Relaxed structures from a DFT study of Cu substituting for Al at the coincidence interface of RuAl(110) with N-terminated TiN(111)

They can include metastable forms and reference structures, such as a clean host or a free molecule. Learned potentials proposed many of the starting structures, and made any amorphous part.

A periodic cell (Al77CuN84Ru78Ti63), relaxed in r2SCAN with the first 68 atoms held:
303
Lattice="-2.9827 8.4365 0 -17.8964 -4.2182 0 0.0428 -0.6317 20.9972" pbc="T T T"
Ti -6.276 -0.769 17.341
Ti -1.321 0.802 17.264
Ti -15.205 1.019 17.34
Ti -4.257 1.421 17.283
Ti -18.213 1.636 17.342
Ti -11.225 5.445 17.327
Ti -3.301 6.458 17.33
Ti -16.229 -4.036 17.393
Ti -11.24 -2.417 17.398
Ti -17.233 -1.185 17.447
Ti -9.238 -0.168 17.371
Ti -12.188 0.432 17.402
Ti -7.21 2.055 17.411
Ti -16.2 3.789 17.416
Ti -5.223 4.242 17.444
Ti -8.235 4.855 17.353
Ti -6.272 7.06 17.384
Ti -14.247 -1.791 17.511
Ti -10.185 2.658 17.452
Ti -13.209 3.204 17.458
Ti -2.273 3.633 17.485
N -17.883 -4.485 18.329
N -19.894 1.172 18.316
N -3.921 3.05 18.325
N -17.866 3.3 18.32
N -6.909 3.782 18.322
N -18.877 -1.853 18.401
N -2.942 0.342 18.428
N -14.887 2.618 18.404
N -9.933 4.431 18.433
N -4.916 5.973 18.383
N -15.898 -2.361 18.492
N -10.828 -0.698 18.526
N -16.986 0.495 18.493
N -5.899 0.877 18.505
N -8.864 1.602 18.53
N -11.845 2.06 18.506
N -12.892 4.904 18.521
N -12.853 -2.908 18.565
N -7.933 -1.406 18.616
N -13.88 -0.031 18.613
N -7.905 6.545 18.618
Ru -12.301 -0.96 19.931
Ru -15.267 -0.964 19.99
Ru -9.402 -0.799 20.03
Ru -6.415 -0.804 19.986
Al -1.974 1.276 20.005
Ru -18.279 -0.886 20.083
Ru -3.489 -0.833 20.1
Al -13.861 1.266 20.127
Ru -9.4 3.31 20.069
Ru -12.399 3.364 20.076
Al -10.833 5.459 20.068
Al -16.813 -3.007 20.161
Al -10.811 -3.02 20.215
Al -19.839 1.221 20.199
Al -16.813 1.253 20.227
Al -10.934 1.277 20.153
Al -7.927 1.266 20.227
Al -4.974 1.277 20.187
Ru -18.278 3.332 20.22
Ru -3.528 3.348 20.229
Ru -15.349 3.351 20.187
Ru -6.46 3.392 20.171
Al -7.901 5.463 20.235
Al -4.966 5.511 20.235
Ru -3.383 7.598 20.181
Al -13.825 -3.034 20.267
Ru -15.411 -2.352 1.216
Ru -18.413 -2.349 1.164
Ru -12.381 -2.328 1.226
Al -13.908 -0.252 1.243
Al -16.874 -0.247 1.244
Ru -15.365 1.842 1.18
Ru -12.412 1.841 1.157
Ru -9.446 1.842 1.207
Ru -18.373 1.872 1.206
Ru -6.459 1.872 1.218
Ru -3.457 1.9 1.179
Al -13.865 3.979 1.245
Al -10.918 3.973 1.205
Ru -12.384 6.119 1.183
Ru -9.461 6.104 1.154
Ru -6.478 6.102 1.247
Ru -3.479 6.089 1.212
Al -10.929 -0.237 1.262
Al -7.912 -0.232 1.276
Al -4.966 -0.223 1.271
Al -2.027 -0.233 1.259
Al -19.901 3.978 1.308
Al -16.864 3.98 1.318
Al -7.977 3.98 1.274
Al -4.988 3.994 1.348
Al -1.936 3.992 1.266
Al -16.917 -2.34 3.321
Al -13.893 -2.344 3.332
Al -10.897 -2.344 3.334
Ru -15.401 -0.234 3.334
Ru -12.411 -0.234 3.341
Al -19.874 1.89 3.344
Al -16.883 1.881 3.325
Al -13.902 1.872 3.318
Al -10.929 1.872 3.323
Al -7.934 1.877 3.342
Al -4.949 1.888 3.336
Al -1.993 1.886 3.322
Ru -12.402 3.98 3.317
Ru -9.446 3.984 3.33
Al -10.915 6.094 3.325
Al -7.968 6.096 3.331
Al -4.961 6.099 3.346
Ru -18.382 -0.226 3.35
Ru -9.423 -0.235 3.357
Ru -6.446 -0.227 3.353
Ru -3.478 -0.221 3.357
Ru -0.508 -0.219 3.358
Ru -18.38 3.995 3.371
Ru -15.376 3.983 3.352
Ru -6.467 3.987 3.375
Ru -3.455 3.993 3.372
Ru -18.413 -2.323 5.436
Ru -15.389 -2.33 5.416
Ru -12.395 -2.338 5.441
Ru -9.422 -2.34 5.442
Ru -15.405 1.886 5.445
Ru -12.42 1.887 5.42
Ru -9.415 1.888 5.426
Ru -9.436 6.103 5.448
Ru -6.459 6.111 5.443
Al -16.9 -0.221 5.463
Al -13.908 -0.224 5.453
Al -10.917 -0.223 5.452
Al -7.914 -0.22 5.47
Al -4.967 -0.22 5.474
Al -2.004 -0.215 5.468
Ru -18.377 1.894 5.463
Ru -6.434 1.891 5.471
Ru -3.486 1.899 5.471
Al -19.881 4.005 5.46
Al -16.866 3.999 5.476
Al -13.895 3.992 5.467
Al -10.932 3.989 5.457
Al -7.946 3.997 5.461
Al -4.953 4.009 5.47
Al -1.978 4.01 5.488
Ru -3.47 6.118 5.465
Al -16.902 -2.326 7.432
Al -13.881 -2.321 7.49
Al -10.874 -2.331 7.539
Al -19.875 1.916 7.548
Al -13.929 1.877 7.499
Al -10.893 1.879 7.455
Al -7.903 1.894 7.529
Al -2.043 1.9 7.532
Al -10.918 6.096 7.529
Al -7.969 6.103 7.524
Al -4.95 6.122 7.539
Ru -18.39 -0.2 7.641
Ru -15.425 -0.219 7.593
Ru -12.405 -0.22 7.577
Ru -9.405 -0.229 7.556
Ru -6.422 -0.232 7.648
Ru -3.498 -0.248 7.619
Ru -0.518 -0.209 7.587
Al -16.916 1.903 7.562
Al -4.965 1.901 7.594
Ru -18.372 4.017 7.588
Ru -15.373 4.007 7.632
Ru -12.424 3.976 7.609
Ru -9.421 4 7.582
Ru -6.431 4.033 7.595
Ru -3.476 4.042 7.636
Ru -15.501 -2.267 9.532
Ru -12.457 -2.356 9.608
Ru -18.398 -2.234 9.552
Al -10.88 -0.267 9.557
Al -13.904 -0.206 9.588
Al -7.938 -0.227 9.568
Al -2.027 -0.137 9.585
Ru -9.378 1.843 9.629
Ru -15.365 1.949 9.642
Ru -12.318 1.888 9.563
Al -10.869 3.956 9.601
Al -7.903 3.974 9.575
Al -19.924 4.1 9.555
Ru -9.367 -2.361 9.705
Al -5.007 -0.22 9.73
Cu -16.883 -0.095 9.674
Ru -6.434 1.927 9.729
Ru -3.442 1.882 9.712
Al -4.91 3.97 9.655
Al -2.005 4.012 9.652
Al -16.95 4.053 9.657
Ru -18.499 1.992 9.757
Al -13.846 3.991 9.778
Ru -9.424 6.033 9.809
Ru -6.436 6.055 9.762
Ru -3.529 6.227 9.88
N -7.937 -1.331 11.176
N -1.955 5.24 11.188
N -7.914 6.604 11.194
N -2.954 0.303 11.272
N -3.992 3.151 11.295
N -17.833 3.334 11.308
N -6.981 3.597 11.274
N -9.944 4.328 11.286
N -5.015 5.881 11.264
N -2.975 8.073 11.259
N -18.862 -1.684 11.387
N -10.931 -0.772 11.401
N -5.908 0.774 11.357
N -14.862 2.819 11.394
N -12.903 4.864 11.365
N -12.872 -2.982 11.456
N -15.859 -2.34 11.461
N -13.858 -0.184 11.473
N -16.799 0.471 11.463
N -8.931 1.416 11.471
N -11.927 2.147 11.473
Ti -10.622 0.96 12.346
Ti -13.574 1.566 12.323
Ti -2.633 1.99 12.347
Ti -16.505 2.167 12.347
Ti -5.654 2.544 12.343
Ti -19.48 2.755 12.292
Ti -14.522 -3.429 12.414
Ti -17.528 -2.826 12.362
Ti -9.574 -1.858 12.417
Ti -15.531 -0.659 12.437
Ti -18.493 -0.053 12.42
Ti -7.607 0.347 12.447
Ti -8.634 3.148 12.384
Ti -3.649 4.757 12.41
Ti -6.605 5.369 12.419
Ti -4.599 7.61 12.39
Ti -12.542 -1.262 12.455
Ti -4.617 -0.245 12.472
Ti -11.588 3.78 12.505
Ti -14.527 4.39 12.536
Ti -9.564 5.973 12.455
N -1.314 0.827 13.64
N -18.2 1.645 13.644
N -5.279 4.224 13.639
N -3.287 6.444 13.612
N -6.275 7.029 13.64
N -16.219 -4.027 13.672
N -11.221 -2.382 13.744
N -14.208 -1.814 13.745
N -17.198 -1.202 13.692
N -6.279 -0.798 13.685
N -9.251 -0.192 13.714
N -12.223 0.42 13.737
N -15.192 1.035 13.714
N -4.289 1.438 13.658
N -7.261 2.018 13.681
N -10.239 2.622 13.713
N -13.21 3.223 13.743
N -2.294 3.648 13.652
N -16.201 3.832 13.741
N -8.252 4.831 13.65
N -11.229 5.46 13.69
Ti -17.862 -4.553 14.817
Ti -2.969 0.256 14.842
Ti -15.88 -2.316 14.934
Ti -18.886 -1.721 14.867
Ti -7.904 -1.327 14.908
Ti -10.863 -0.726 14.926
Ti -13.869 -0.141 14.938
Ti -16.867 0.481 14.903
Ti -5.95 0.874 14.887
Ti -19.87 1.101 14.865
Ti -8.917 1.492 14.927
Ti -11.899 2.093 14.936
Ti -14.863 2.694 14.932
Ti -3.949 3.096 14.866
Ti -17.853 3.286 14.87
Ti -6.928 3.705 14.868
Ti -9.899 4.325 14.907
Ti -4.983 5.924 14.867
Ti -7.942 6.526 14.889
Ti -12.885 -2.91 14.984
Ti -12.875 4.939 14.952
N -1.643 -0.856 16.047
N -14.532 -3.441 16.129
N -17.534 -2.855 16.06
N -4.616 -0.261 16.104
N -18.538 -0.066 16.1
N -7.592 0.369 16.145
N -13.546 1.542 16.148
N -2.631 1.973 16.054
N -16.54 2.158 16.107
N -5.611 2.576 16.084
N -19.528 2.786 16.051
N -8.583 3.182 16.114
N -11.558 3.761 16.139
N -3.62 4.773 16.058
N -6.595 5.393 16.081
N -9.567 5.998 16.111
N -9.567 -1.831 16.154
N -12.554 -1.251 16.19
N -15.544 -0.68 16.168
N -10.565 0.974 16.159
N -14.526 4.358 16.159

A periodic cell (Al77CuN84Ru78Ti63), relaxed in r2SCAN with the first 68 atoms held:
303
Lattice="-2.9827 8.4365 0 -17.8964 -4.2182 0 0.0428 -0.6317 20.9972" pbc="T T T"
Ti -6.276 -0.769 17.341
Ti -1.321 0.802 17.264
Ti -15.205 1.019 17.34
Ti -4.257 1.421 17.283
Ti -18.213 1.636 17.342
Ti -11.225 5.445 17.327
Ti -3.301 6.458 17.33
Ti -16.229 -4.036 17.393
Ti -11.24 -2.417 17.398
Ti -17.233 -1.185 17.447
Ti -9.238 -0.168 17.371
Ti -12.188 0.432 17.402
Ti -7.21 2.055 17.411
Ti -16.2 3.789 17.416
Ti -5.223 4.242 17.444
Ti -8.235 4.855 17.353
Ti -6.272 7.06 17.384
Ti -14.247 -1.791 17.511
Ti -10.185 2.658 17.452
Ti -13.209 3.204 17.458
Ti -2.273 3.633 17.485
N -17.883 -4.485 18.329
N -19.894 1.172 18.316
N -3.921 3.05 18.325
N -17.866 3.3 18.32
N -6.909 3.782 18.322
N -18.877 -1.853 18.401
N -2.942 0.342 18.428
N -14.887 2.618 18.404
N -9.933 4.431 18.433
N -4.916 5.973 18.383
N -15.898 -2.361 18.492
N -10.828 -0.698 18.526
N -16.986 0.495 18.493
N -5.899 0.877 18.505
N -8.864 1.602 18.53
N -11.845 2.06 18.506
N -12.892 4.904 18.521
N -12.853 -2.908 18.565
N -7.933 -1.406 18.616
N -13.88 -0.031 18.613
N -7.905 6.545 18.618
Ru -12.301 -0.96 19.931
Ru -15.267 -0.964 19.99
Ru -9.402 -0.799 20.03
Ru -6.415 -0.804 19.986
Al -1.974 1.276 20.005
Ru -18.279 -0.886 20.083
Ru -3.489 -0.833 20.1
Al -13.861 1.266 20.127
Ru -9.4 3.31 20.069
Ru -12.399 3.364 20.076
Al -10.833 5.459 20.068
Al -16.813 -3.007 20.161
Al -10.811 -3.02 20.215
Al -19.839 1.221 20.199
Al -16.813 1.253 20.227
Al -10.934 1.277 20.153
Al -7.927 1.266 20.227
Al -4.974 1.277 20.187
Ru -18.278 3.332 20.22
Ru -3.528 3.348 20.229
Ru -15.349 3.351 20.187
Ru -6.46 3.392 20.171
Al -7.901 5.463 20.235
Al -4.966 5.511 20.235
Ru -3.383 7.598 20.181
Al -13.825 -3.034 20.267
Ru -18.411 -2.354 1.166
Ru -15.411 -2.356 1.218
Ru -12.382 -2.332 1.228
Al -16.875 -0.251 1.246
Al -13.908 -0.256 1.245
Ru -15.364 1.837 1.181
Ru -12.412 1.837 1.159
Ru -9.447 1.837 1.209
Ru -18.371 1.868 1.207
Ru -6.459 1.868 1.219
Ru -3.457 1.897 1.181
Al -13.865 3.975 1.247
Al -10.92 3.968 1.207
Ru -12.385 6.115 1.185
Ru -9.462 6.099 1.154
Ru -6.479 6.097 1.246
Ru -3.478 6.085 1.212
Al -10.929 -0.242 1.264
Al -7.913 -0.237 1.279
Al -4.967 -0.227 1.27
Al -2.027 -0.237 1.257
Al -19.9 3.973 1.307
Al -16.863 3.975 1.319
Al -7.979 3.975 1.275
Al -4.989 3.989 1.347
Al -1.934 3.988 1.267
Al -13.896 -2.352 3.34
Al -10.898 -2.352 3.337
Al -16.915 -2.35 3.324
Ru -15.4 -0.243 3.338
Ru -12.412 -0.242 3.344
Al -19.872 1.877 3.342
Al -16.882 1.872 3.327
Al -13.9 1.864 3.321
Al -10.933 1.864 3.329
Al -7.934 1.869 3.342
Al -4.948 1.88 3.337
Al -1.989 1.876 3.326
Ru -12.403 3.971 3.322
Ru -9.449 3.975 3.332
Al -10.917 6.087 3.327
Al -7.969 6.086 3.331
Al -4.962 6.088 3.345
Ru -18.379 -0.239 3.352
Ru -9.425 -0.242 3.36
Ru -6.444 -0.236 3.354
Ru -3.479 -0.231 3.354
Ru -18.381 3.985 3.371
Ru -15.375 3.976 3.354
Ru -6.468 3.979 3.377
Ru -3.457 3.982 3.371
Ru -3.488 8.204 3.355
Ru -12.394 -2.352 5.447
Ru -9.423 -2.353 5.446
Ru -18.404 -2.342 5.444
Ru -15.397 -2.349 5.427
Ru -15.402 1.874 5.449
Ru -12.426 1.873 5.433
Ru -9.415 1.875 5.427
Ru -9.438 6.088 5.448
Ru -6.459 6.095 5.442
Al -16.896 -0.236 5.467
Al -13.907 -0.242 5.458
Al -10.92 -0.236 5.458
Al -7.914 -0.235 5.47
Al -4.962 -0.234 5.478
Al -2.003 -0.229 5.456
Ru -18.38 1.88 5.462
Ru -6.434 1.879 5.471
Ru -3.484 1.881 5.473
Al -19.886 3.99 5.463
Al -16.866 3.985 5.477
Al -13.895 3.977 5.474
Al -10.936 3.974 5.464
Al -7.948 3.983 5.459
Al -4.951 3.992 5.47
Al -1.984 3.991 5.476
Ru -3.47 6.103 5.462
Al -10.874 -2.35 7.546
Al -16.912 -2.337 7.468
Al -13.881 -2.34 7.498
Al -13.952 1.865 7.534
Al -10.89 1.862 7.458
Al -7.902 1.873 7.528
Al -2.035 1.883 7.541
Al -10.917 6.076 7.529
Al -7.966 6.088 7.517
Al -4.949 6.089 7.544
Ru -6.414 -0.251 7.643
Ru -3.481 -0.273 7.612
Ru -18.415 -0.201 7.609
Ru -15.41 -0.234 7.591
Ru -12.404 -0.233 7.59
Ru -9.398 -0.248 7.557
Ru -0.547 -0.235 7.598
Al -19.877 1.898 7.551
Al -16.909 1.888 7.554
Al -4.956 1.877 7.592
Ru -18.38 3.994 7.584
Ru -15.375 3.987 7.636
Ru -12.428 3.953 7.623
Ru -9.418 3.984 7.588
Ru -6.434 4.011 7.593
Ru -3.471 4.012 7.634
Al -19.927 4.036 9.548
Ru -12.458 -2.377 9.621
Ru -18.401 -2.342 9.569
Ru -15.469 -2.331 9.575
Al -16.933 -0.257 9.57
Al -10.87 -0.289 9.561
Al -13.903 -0.225 9.597
Al -7.932 -0.242 9.568
Ru -9.372 1.826 9.629
Ru -12.315 1.867 9.568
Al -10.866 3.936 9.611
Al -4.907 3.942 9.646
Al -16.929 4.011 9.642
Al -7.896 3.957 9.582
Ru -9.366 -2.386 9.703
Al -4.991 -0.239 9.734
Cu -2.03 -0.22 9.651
Ru -15.463 1.881 9.714
Ru -6.427 1.904 9.719
Ru -3.432 1.85 9.73
Al -1.984 3.957 9.657
Ru -18.471 1.966 9.796
Al -13.871 3.941 9.79
Ru -9.427 6.021 9.81
Ru -6.442 6.036 9.752
Ru -3.527 6.153 9.868
N -7.939 -1.337 11.178
N -1.963 5.237 11.173
N -5.017 5.892 11.241
N -7.915 6.61 11.18
N -17.861 -4.554 11.275
N -3.006 0.33 11.308
N -16.753 0.49 11.308
N -4.001 3.142 11.284
N -17.834 3.344 11.309
N -6.984 3.585 11.279
N -9.944 4.328 11.292
N -18.849 -1.639 11.377
N -10.93 -0.77 11.407
N -5.923 0.776 11.366
N -14.86 2.839 11.397
N -12.901 4.864 11.367
N -12.872 -2.969 11.469
N -15.856 -2.314 11.48
N -13.844 -0.184 11.48
N -8.933 1.42 11.478
N -11.923 2.155 11.473
Ti -10.621 0.963 12.348
Ti -13.57 1.573 12.313
Ti -2.634 2.005 12.344
Ti -19.486 2.769 12.29
Ti -4.624 7.655 12.326
Ti -14.521 -3.419 12.414
Ti -17.532 -2.806 12.352
Ti -9.571 -1.855 12.415
Ti -18.528 -0.039 12.448
Ti -16.502 2.169 12.357
Ti -5.659 2.547 12.351
Ti -8.633 3.149 12.386
Ti -3.652 4.772 12.394
Ti -6.605 5.374 12.411
Ti -12.54 -1.254 12.468
Ti -15.521 -0.648 12.457
Ti -4.626 -0.232 12.474
Ti -7.611 0.349 12.452
Ti -11.587 3.784 12.514
Ti -14.52 4.402 12.533
Ti -9.569 5.972 12.457
N -1.313 0.838 13.629
N -18.191 1.655 13.634
N -2.298 3.661 13.646
N -5.28 4.232 13.633
N -8.251 4.835 13.649
N -3.293 6.453 13.603
N -6.271 7.035 13.629
N -16.219 -4.017 13.673
N -14.208 -1.807 13.748
N -17.198 -1.181 13.688
N -6.281 -0.796 13.688
N -9.253 -0.191 13.718
N -12.222 0.426 13.74
N -15.2 1.044 13.699
N -4.291 1.446 13.666
N -7.265 2.02 13.687
N -10.239 2.624 13.717
N -13.211 3.226 13.745
N -16.201 3.836 13.738
N -11.228 5.463 13.693
N -11.218 -2.379 13.75
Ti -17.866 -4.548 14.809
Ti -2.972 0.258 14.841
Ti -15.883 -2.307 14.933
Ti -18.878 -1.711 14.861
Ti -7.906 -1.326 14.91
Ti -10.861 -0.723 14.929
Ti -13.874 -0.132 14.939
Ti -16.869 0.493 14.899
Ti -5.95 0.876 14.894
Ti -19.855 1.105 14.868
Ti -8.917 1.496 14.93
Ti -11.901 2.094 14.939
Ti -14.861 2.699 14.929
Ti -3.942 3.11 14.861
Ti -17.858 3.288 14.868
Ti -6.927 3.71 14.868
Ti -9.896 4.327 14.908
Ti -4.979 5.929 14.858
Ti -7.944 6.527 14.889
Ti -12.89 -2.906 14.981
Ti -12.873 4.942 14.955
N -1.642 -0.853 16.042
N -19.531 2.792 16.05
N -14.534 -3.435 16.127
N -17.537 -2.854 16.058
N -4.615 -0.26 16.104
N -18.538 -0.062 16.101
N -7.592 0.37 16.147
N -13.547 1.546 16.15
N -2.63 1.976 16.05
N -16.54 2.162 16.107
N -5.605 2.58 16.081
N -8.582 3.185 16.116
N -11.557 3.763 16.141
N -3.621 4.779 16.054
N -6.592 5.397 16.076
N -9.566 5.999 16.113
N -9.568 -1.831 16.156
N -12.555 -1.249 16.19
N -15.546 -0.677 16.167
N -10.565 0.976 16.161
N -14.528 4.361 16.158

A periodic cell (Al77CuN84Ru78Ti63), relaxed in r2SCAN with the first 68 atoms held:
303
Lattice="-2.9827 8.4365 0 -17.8964 -4.2182 0 0.0428 -0.6317 20.9972" pbc="T T T"
Ti -6.276 -0.769 17.341
Ti -1.321 0.802 17.264
Ti -15.205 1.019 17.34
Ti -4.257 1.421 17.283
Ti -18.213 1.636 17.342
Ti -11.225 5.445 17.327
Ti -3.301 6.458 17.33
Ti -16.229 -4.036 17.393
Ti -11.24 -2.417 17.398
Ti -17.233 -1.185 17.447
Ti -9.238 -0.168 17.371
Ti -12.188 0.432 17.402
Ti -7.21 2.055 17.411
Ti -16.2 3.789 17.416
Ti -5.223 4.242 17.444
Ti -8.235 4.855 17.353
Ti -6.272 7.06 17.384
Ti -14.247 -1.791 17.511
Ti -10.185 2.658 17.452
Ti -13.209 3.204 17.458
Ti -2.273 3.633 17.485
N -17.883 -4.485 18.329
N -19.894 1.172 18.316
N -3.921 3.05 18.325
N -17.866 3.3 18.32
N -6.909 3.782 18.322
N -18.877 -1.853 18.401
N -2.942 0.342 18.428
N -14.887 2.618 18.404
N -9.933 4.431 18.433
N -4.916 5.973 18.383
N -15.898 -2.361 18.492
N -10.828 -0.698 18.526
N -16.986 0.495 18.493
N -5.899 0.877 18.505
N -8.864 1.602 18.53
N -11.845 2.06 18.506
N -12.892 4.904 18.521
N -12.853 -2.908 18.565
N -7.933 -1.406 18.616
N -13.88 -0.031 18.613
N -7.905 6.545 18.618
Ru -12.301 -0.96 19.931
Ru -15.267 -0.964 19.99
Ru -9.402 -0.799 20.03
Ru -6.415 -0.804 19.986
Al -1.974 1.276 20.005
Ru -18.279 -0.886 20.083
Ru -3.489 -0.833 20.1
Al -13.861 1.266 20.127
Ru -9.4 3.31 20.069
Ru -12.399 3.364 20.076
Al -10.833 5.459 20.068
Al -16.813 -3.007 20.161
Al -10.811 -3.02 20.215
Al -19.839 1.221 20.199
Al -16.813 1.253 20.227
Al -10.934 1.277 20.153
Al -7.927 1.266 20.227
Al -4.974 1.277 20.187
Ru -18.278 3.332 20.22
Ru -3.528 3.348 20.229
Ru -15.349 3.351 20.187
Ru -6.46 3.392 20.171
Al -7.901 5.463 20.235
Al -4.966 5.511 20.235
Ru -3.383 7.598 20.181
Al -13.825 -3.034 20.267
Ru -18.413 -2.362 1.168
Ru -15.413 -2.364 1.219
Ru -12.384 -2.34 1.228
Al -16.878 -0.259 1.246
Al -13.912 -0.264 1.244
Ru -15.367 1.829 1.181
Ru -12.414 1.828 1.156
Ru -9.448 1.829 1.207
Ru -18.373 1.86 1.207
Ru -6.459 1.859 1.22
Ru -3.457 1.888 1.182
Al -13.866 3.967 1.246
Al -10.92 3.961 1.206
Ru -12.385 6.107 1.185
Ru -9.461 6.092 1.156
Ru -6.479 6.089 1.248
Ru -3.48 6.078 1.214
Al -10.931 -0.25 1.264
Al -7.913 -0.245 1.279
Al -4.966 -0.235 1.274
Al -2.028 -0.244 1.261
Al -19.902 3.965 1.308
Al -16.865 3.967 1.319
Al -7.978 3.967 1.275
Al -4.988 3.98 1.347
Al -1.937 3.979 1.27
Al -16.919 -2.367 3.329
Al -13.903 -2.369 3.342
Al -10.9 -2.367 3.334
Ru -15.406 -0.26 3.34
Ru -12.42 -0.259 3.341
Al -13.904 1.849 3.319
Al -10.937 1.846 3.324
Al -19.873 1.86 3.342
Al -16.885 1.856 3.327
Al -7.937 1.851 3.34
Al -4.944 1.859 3.339
Al -1.993 1.858 3.332
Ru -12.404 3.955 3.32
Ru -9.45 3.957 3.331
Al -10.916 6.071 3.328
Al -7.969 6.07 3.337
Al -4.966 6.07 3.35
Ru -18.382 -0.256 3.355
Ru -9.428 -0.258 3.358
Ru -6.446 -0.255 3.356
Ru -3.477 -0.252 3.361
Ru -18.384 3.967 3.37
Ru -15.378 3.96 3.352
Ru -6.467 3.958 3.378
Ru -3.461 3.962 3.377
Ru -3.492 8.186 3.36
Ru -15.405 -2.374 5.434
Ru -12.398 -2.376 5.442
Ru -9.429 -2.38 5.441
Al -10.93 -0.261 5.448
Ru -15.406 1.848 5.448
Ru -12.432 1.849 5.427
Ru -9.423 1.852 5.421
Ru -18.41 -2.367 5.453
Al -16.904 -0.263 5.476
Al -13.913 -0.268 5.459
Al -7.918 -0.263 5.464
Al -4.966 -0.265 5.474
Al -2.006 -0.26 5.468
Ru -18.381 1.852 5.463
Ru -6.433 1.852 5.465
Ru -3.484 1.855 5.487
Al -10.935 3.949 5.464
Al -19.886 3.961 5.462
Al -16.868 3.96 5.473
Al -13.897 3.951 5.472
Al -7.949 3.955 5.461
Al -4.963 3.962 5.492
Al -1.987 3.962 5.486
Ru -9.439 6.057 5.455
Ru -6.46 6.064 5.453
Ru -3.472 6.067 5.458
Al -10.906 1.832 7.447
Al -16.926 -2.373 7.489
Al -13.882 -2.37 7.492
Al -10.879 -2.383 7.538
Ru -9.416 -0.282 7.541
Al -13.954 1.835 7.533
Al -7.899 1.832 7.502
Al -10.92 6.041 7.519
Al -7.981 6.063 7.538
Al -4.956 6.061 7.533
Ru -15.414 -0.265 7.594
Ru -12.41 -0.264 7.589
Ru -6.426 -0.28 7.636
Ru -3.502 -0.292 7.622
Ru -0.524 -0.287 7.577
Ru -18.424 -0.234 7.628
Al -2.022 1.846 7.563
Al -19.872 1.857 7.554
Al -16.907 1.854 7.556
Al -4.975 1.856 7.598
Ru -12.42 3.922 7.617
Ru -9.399 3.943 7.614
Ru -18.371 3.96 7.582
Ru -15.368 3.958 7.633
Ru -6.463 3.992 7.629
Ru -3.48 3.983 7.65
Al -7.95 -0.298 9.537
Al -19.909 4 9.53
Ru -18.391 -2.398 9.618
Ru -15.459 -2.362 9.578
Ru -12.461 -2.406 9.617
Al -16.929 -0.294 9.571
Al -10.87 -0.319 9.564
Al -2.063 -0.251 9.596
Al -13.905 -0.249 9.599
Ru -12.323 1.84 9.568
Ru -9.372 1.778 9.575
Al -10.856 3.892 9.634
Al -16.925 3.979 9.632
Ru -9.383 -2.432 9.68
Al -5.011 -0.288 9.723
Ru -3.447 1.816 9.724
Ru -15.467 1.854 9.719
Ru -6.469 1.864 9.734
Cu -7.964 3.911 9.681
Al -4.911 3.898 9.667
Al -1.98 3.908 9.687
Ru -6.426 5.952 9.747
Ru -18.47 1.93 9.815
Al -13.873 3.909 9.79
Ru -9.461 6.003 9.812
Ru -3.529 6.137 9.863
N -7.907 6.615 11.139
N -7.934 -1.34 11.173
N -0.006 -0.309 11.229
N -1.967 5.242 11.184
N -2.945 0.3 11.284
N -16.752 0.502 11.289
N -5.892 0.78 11.349
N -3.985 3.143 11.294
N -17.842 3.349 11.303
N -6.928 3.648 11.312
N -9.974 4.345 11.32
N -5.001 5.916 11.273
N -18.85 -1.617 11.387
N -10.924 -0.758 11.42
N -14.861 2.844 11.392
N -12.902 4.868 11.371
N -12.874 -2.957 11.472
N -15.873 -2.306 11.476
N -13.844 -0.18 11.482
N -8.944 1.461 11.453
N -11.922 2.166 11.47
Ti -10.611 0.978 12.342
Ti -13.569 1.579 12.308
Ti -2.629 2.003 12.339
Ti -16.505 2.179 12.348
Ti -19.492 2.787 12.291
Ti -8.604 3.182 12.349
Ti -14.527 -3.407 12.404
Ti -17.539 -2.796 12.382
Ti -9.572 -1.844 12.41
Ti -7.606 0.368 12.409
Ti -5.644 2.55 12.35
Ti -3.645 4.782 12.402
Ti -6.591 5.365 12.419
Ti -4.604 7.626 12.41
Ti -12.54 -1.245 12.469
Ti -15.526 -0.642 12.455
Ti -4.617 -0.228 12.46
Ti -18.535 -0.025 12.458
Ti -11.579 3.791 12.522
Ti -14.518 4.411 12.525
Ti -9.574 5.982 12.456
N -1.311 0.852 13.642
N -18.191 1.668 13.63
N -2.293 3.663 13.649
N -5.271 4.237 13.642
N -8.251 4.843 13.645
N -3.285 6.46 13.611
N -6.275 7.041 13.641
N -16.222 -4.009 13.669
N -11.215 -2.374 13.749
N -14.209 -1.802 13.743
N -17.196 -1.17 13.691
N -6.279 -0.786 13.677
N -9.244 -0.18 13.706
N -12.219 0.435 13.738
N -15.202 1.051 13.696
N -4.282 1.444 13.658
N -7.262 2.026 13.67
N -10.232 2.635 13.713
N -13.213 3.231 13.746
N -16.203 3.841 13.735
N -11.227 5.472 13.696
Ti -17.864 -4.54 14.819
Ti -2.967 0.27 14.845
Ti -15.88 -2.301 14.933
Ti -18.875 -1.707 14.868
Ti -7.903 -1.316 14.904
Ti -10.861 -0.718 14.929
Ti -13.874 -0.128 14.938
Ti -16.869 0.499 14.898
Ti -5.947 0.88 14.887
Ti -19.864 1.124 14.86
Ti -8.913 1.503 14.916
Ti -11.907 2.095 14.945
Ti -14.861 2.702 14.928
Ti -3.939 3.113 14.858
Ti -17.857 3.296 14.863
Ti -6.93 3.713 14.868
Ti -9.894 4.33 14.91
Ti -4.979 5.935 14.873
Ti -7.933 6.536 14.884
Ti -12.889 -2.902 14.978
Ti -12.873 4.948 14.956
N -1.642 -0.85 16.048
N -14.533 -3.431 16.127
N -17.535 -2.847 16.062
N -4.616 -0.255 16.102
N -18.536 -0.056 16.099
N -7.591 0.375 16.142
N -13.548 1.548 16.15
N -2.63 1.983 16.055
N -16.542 2.167 16.106
N -5.604 2.581 16.08
N -19.528 2.796 16.053
N -8.58 3.185 16.114
N -11.556 3.765 16.14
N -3.62 4.78 16.057
N -6.594 5.398 16.079
N -9.564 6.004 16.108
N -9.565 -1.826 16.153
N -12.554 -1.247 16.189
N -15.547 -0.673 16.167
N -10.562 0.979 16.157
N -14.529 4.364 16.157
